Simulation summary

When the removal of one surface atom as CH4(g) on 4H-SiC(0001) surface with every top Si atom bearing one H, once 12.2 H/nm² have been adsorbed (0.98 nm² cell) is calculated with r2SCAN+rVV10 (remark: not checked against measurements; a rebuilt layer, which a real surface needn't reach; an upper bound; on the hexagonally stacked one of this polytype's two terraces), the E_rem, lowest value among the sites found, any ligands sourced from the surface is 1.82 eV. When the removal of one surface atom as MoBr4(g) on Mo(211) slab, initially bare, with Br surface coverage of 6.2 atoms per square nanometre (0.97 nm² cell) is calculated with r2SCAN+rVV10 (remark: not checked against measurements; an upper bound; r2SCAN+rVV10's magnetism here may be an artefact), the E_rem, lowest value among the sites found, any ligands sourced from the surface is 9.48 eV. We ran HSE06//r2SCAN+rVV10 on the removal of one surface atom as CO2(g) on diamond(100)-(2×1), with one H on each dimer atom, after adsorbing 2.0 O per nm² (1.01 nm² cell) (remark: not checked against measurements; a rebuilt layer, which a real surface needn't reach; an upper bound) and found that its E_rem, lowest value among the sites found, any ligands sourced from the surface is 2.23 eV. When the removal of one surface atom as H2O(g) on fluorinated α-Al2O3(0001), with 15.3 bridging F per nm², after adsorbing 2.9 HF per nm² (1.37 nm² cell) is calculated with RPBE//r2SCAN+rVV10 (remark: not checked against measurements; a rebuilt layer, which a real surface needn't reach; an upper bound), the E_rem, lowest value among the sites found, any ligands sourced from the surface is 0.59 eV. We ran r2SCAN+rVV10 on the removal of one surface atom as GaBr(g) on initially bare GaAs(110), after adsorbing 0.7 HBr per nm² (1.35 nm² cell) (remark: not checked against measurements; an upper bound) and found that its E_rem, lowest value among the sites found, any ligands sourced from the surface is 2.90 eV. When the removal of one surface atom as LaF3(g) on rearranged form of fluorinated hexagonal La2O3(0001), with F, after replacing 0.8 O per nm² by 2 F each (1.20 nm² cell) is calculated with HSE06//r2SCAN+rVV10 (remark: not checked against measurements; an upper bound), the E_rem, lowest value among the sites found, any ligands sourced from the surface is 5.22 eV. When the removal of one surface atom as NbF3(g) on Nb(110) slab, initially bare, with F surface coverage of 26.1 atoms per square nanometre (0.92 nm² cell) is calculated with RPBE//r2SCAN+rVV10 (remark: not checked against measurements; a rebuilt layer, which a real surface needn't reach; an upper bound), the E_rem, lowest value among the sites found, any ligands sourced from the surface is 4.16 eV. When the removal of one surface atom as GaCl3(g) on GaN(10-10) with NH2 singly capping each uppermost Ga and H singly capping each uppermost N, at an adsorbed HCl loading of 4.1 per nm² (0.99 nm² cell) is calculated with HSE06//r2SCAN+rVV10 (remark: not checked against measurements; an upper bound), the E_rem, lowest value among the sites found, any ligands sourced from the surface is 3.83 eV. When the removal of one surface atom as H2O(g) on amorphous Si2N2O with 1.7 NH2, 3.4 OH and 3.4 NH per nm², after adsorbing 0.8 HF per nm² (1.18 nm² cell) is calculated with rev-vdW-DF2//r2SCAN+rVV10 (remark: not checked against measurements; a rebuilt layer, which a real surface needn't reach; an upper bound; one patch of a glass that a learned potential made; the starting surface has a lower form), the E_rem, lowest value among the sites found, any ligands sourced from the surface is 3.46 eV. We ran r2SCAN+rVV10 on the removal of one surface atom as YBr3(g) on bromine-modified Y2O3(111) (bixbyite, bare starting surface, 6.2 substitutions/nm², each replacing one O with 2 Br) (1.94 nm² cell) (remark: not checked against measurements; a rebuilt layer, which a real surface needn't reach; an upper bound) and found that its E_rem, lowest value among the sites found, any ligands sourced from the surface is 2.61 eV. We ran RPBE//r2SCAN+rVV10 on the removal of one surface atom as AuCl2(g) on Au(111) slab, initially bare, with Cl surface coverage of 20.6 atoms per square nanometre (0.87 nm² cell) (remark: not checked against measurements; a lower structure may exist; a rebuilt layer, which a real surface needn't reach; an upper bound) and found that its E_rem, lowest value among the sites found, any ligands sourced from the surface is 0.14 eV. We ran rev-vdW-DF2//r2SCAN+rVV10 on the removal of one surface atom as WF(g) on W(100) slab, initially bare, with F surface coverage of 7.5 atoms per square nanometre (0.80 nm² cell) (remark: not checked against measurements; an upper bound; r2SCAN+rVV10's magnetism here may be an artefact) and found that its E_rem, lowest value among the sites found, any ligands sourced from the surface is 8.58 eV. We ran r2SCAN+rVV10 on the removal of one surface atom as SiI3(g) on silicon (100) surface, initially bare with p(2×2) buckled dimers, with 10.2 × 10¹⁴ I atoms/cm² adsorbed (1.18 nm² cell) (remark: not checked against measurements; a rebuilt layer, which a real surface needn't reach; an upper bound) and found that its E_rem, lowest value among the sites found, any ligands sourced from the surface is 1.91 eV. We ran rev-vdW-DF2//r2SCAN+rVV10 on the removal of one surface atom as NiF2(g) on F/NiAl(110) with 17.3 F atoms nm⁻² adsorbed on the originally clean surface (0.92 nm² cell) (remark: not checked against measurements; a rebuilt layer, which a real surface needn't reach; an upper bound) and found that its E_rem, lowest value among the sites found, any ligands sourced from the surface is 7.39 eV. We ran RPBE//r2SCAN+rVV10 on the removal of one surface atom as RhBr3(g) on Rh(100) slab, initially bare, with Br surface coverage of 3.5 atoms per square nanometre (1.15 nm² cell) (remark: not checked against measurements; an upper bound) and found that its E_rem, lowest value among the sites found, any ligands sourced from the surface is 6.02 eV. We ran RPBE//r2SCAN+rVV10 on the removal of one surface atom as Cu(g) on Cu(100) slab, initially bare, with F surface coverage of 1.0 atoms per square nanometre (1.01 nm² cell) (remark: not checked against measurements; an upper bound) and found that its E_rem, lowest value among the sites found, any ligands sourced from the surface is 3.28 eV. When the removal of one surface atom as MgF2(g) on hydroxylated (111) face of MgO with fluorine in place of 3.3 of the original 13.1 bridge-bonded OH groups per square nanometer (0.92 nm² cell) is calculated with r2SCAN+rVV10 (remark: not checked against measurements; an upper bound), the E_rem, lowest value among the sites found, any ligands sourced from the surface is 8.03 eV. When the removal of one surface atom as Ag(g) on Ag(100) slab, initially bare, with F surface coverage of 18.1 atoms per square nanometre (1.33 nm² cell) is calculated with r2SCAN+rVV10 (remark: not checked against measurements; a rebuilt layer, which a real surface needn't reach; an upper bound), the E_rem, lowest value among the sites found, any ligands sourced from the surface is 3.83 eV. We ran HSE06//r2SCAN+rVV10 on the removal of one surface atom as HfCl4(g) on initially bare monoclinic HfO2(-111), after adsorbing 10.7 HCl per nm² (1.31 nm² cell) (remark: not checked against measurements; a rebuilt layer, which a real surface needn't reach; an upper bound) and found that its E_rem, lowest value among the sites found, any ligands sourced from the surface is 0.75 eV. We ran rev-vdW-DF2//r2SCAN+rVV10 on the removal of one surface atom as SiCl(g) on Si0.5Ge0.5(100) p(2×2) buckled-dimer surface with 1.6 Cl atoms nm⁻² adsorbed on the initially clean surface (1.23 nm² cell) (remark: not checked against measurements; an upper bound; one random arrangement of the alloy) and found that its E_rem, lowest value among the sites found, any ligands sourced from the surface is 4.49 eV. When the removal of one surface atom as ZrH(g) on H/ZrN(100) with 19.1 H atoms nm⁻² adsorbed on the originally clean surface (0.84 nm² cell) is calculated with RPBE//r2SCAN+rVV10 (remark: not checked against measurements; a rebuilt layer, which a real surface needn't reach; an upper bound), the E_rem, lowest value among the sites found, any ligands sourced from the surface is 7.72 eV. We ran RPBE//r2SCAN+rVV10 on the removal of one surface atom as PdBr2(g) on Pd(111) slab, initially bare, with Br surface coverage of 7.6 atoms per square nanometre (0.79 nm² cell) (remark: not checked against measurements; a rebuilt layer, which a real surface needn't reach; an upper bound; its electronic state is in doubt; r2SCAN+rVV10's magnetism here may be an artefact) and found that its E_rem, lowest value among the sites found, any ligands sourced from the surface is 0.84 eV. We ran rev-vdW-DF2//r2SCAN+rVV10 on the removal of one surface atom as Ir(g) on Ir(100) slab, initially bare, with N surface coverage of 0.9 atoms per square nanometre (1.18 nm² cell) (remark: not checked against measurements; an upper bound) and found that its E_rem, lowest value among the sites found, any ligands sourced from the surface is 8.04 eV. When the removal of one surface atom as Ru(g) on Ru(10-10) slab, initially bare, with Cl surface coverage of 2.2 atoms per square nanometre (0.92 nm² cell) is calculated with r2SCAN+rVV10 (remark: not checked against measurements; an upper bound; its electronic state is in doubt; r2SCAN+rVV10's magnetism here may be an artefact), the E_rem, lowest value among the sites found, any ligands sourced from the surface is 7.92 eV. When the removal of one surface atom as GeCl4(g) on initially bare rutile GeO2(110), after adsorbing 5.6 HCl per nm² (1.07 nm² cell) is calculated with HSE06//r2SCAN+rVV10 (remark: not checked against measurements; an upper bound; sensitive to the slab's thickness), the E_rem, lowest value among the sites found, any ligands sourced from the surface is 0.97 eV. When the removal of one surface atom as H2O(g) on fluorinated anatase TiO2(001), with 4.7 terminal F per nm², after adsorbing 1.6 HF per nm² (1.28 nm² cell) is calculated with rev-vdW-DF2//r2SCAN+rVV10 (remark: not checked against measurements; a rebuilt layer, which a real surface needn't reach; an upper bound), the E_rem, lowest value among the sites found, any ligands sourced from the surface is 1.15 eV. We ran RPBE//r2SCAN+rVV10 on the removal of one surface atom as GaCl3(g) on rearranged form of amorphous InGaZnO4 with OH, after adsorbing 5.2 HCl per nm² (1.16 nm² cell) (remark: not checked against measurements; a rebuilt layer, which a real surface needn't reach; an upper bound; one patch of a glass that a learned potential made) and found that its E_rem, lowest value among the sites found, any ligands sourced from the surface is 2.05 eV. We ran rev-vdW-DF2//r2SCAN+rVV10 on the removal of one surface atom as H2O(g) on rearranged form of bare β-Ga2O3(010), after adsorbing 10.2 HCl per nm² (1.37 nm² cell) (remark: not checked against measurements; a rebuilt layer, which a real surface needn't reach; an upper bound) and found that its E_rem, lowest value among the sites found, any ligands sourced from the surface is 1.34 eV. When the removal of one surface atom as H2O(g) on α-quartz SiO2(10-10) with 7.6 vicinal silanols per nm², after adsorbing 6.1 HCl per nm² (1.31 nm² cell) is calculated with rev-vdW-DF2//r2SCAN+rVV10 (remark: not checked against measurements; an upper bound), the E_rem, lowest value among the sites found, any ligands sourced from the surface is 0.92 eV. We ran rev-vdW-DF2//r2SCAN+rVV10 on the removal of one surface atom as InCl(g) on initially bare In0.5Ga0.5As(110), after adsorbing 12.3 Cl per nm² (1.46 nm² cell) (remark: not checked against measurements; a rebuilt layer, which a real surface needn't reach; an upper bound; the alloy is an ordered stand-in) and found that its E_rem, lowest value among the sites found, any ligands sourced from the surface is 1.61 eV. We ran HSE06//r2SCAN+rVV10 on the removal of one surface atom as SnF4(g) on pristine rutile SnO2(110) after substitution of 2 F for each of 2.3 O/nm² (1.29 nm² cell) (remark: not checked against measurements; an upper bound; sensitive to the slab's thickness) and found that its E_rem, lowest value among the sites found, any ligands sourced from the surface is 5.67 eV. We ran HSE06//r2SCAN+rVV10 on the removal of one surface atom as GeCl2(g) on initially bare Ge(100), with buckled dimers (p(2×2)), after adsorbing 9.4 Cl per nm² (1.28 nm² cell) (remark: not checked against measurements; a rebuilt layer, which a real surface needn't reach; an upper bound) and found that its E_rem, lowest value among the sites found, any ligands sourced from the surface is 0.32 eV.